First-principles data

DFT-PBE gives ZrBi in P6_3/mmc a magnetic moment of 0.00 μB per atom. r²SCAN+rVV10 gives Cu3SbI6 in P31m a formation energy of -0.23 eV per atom.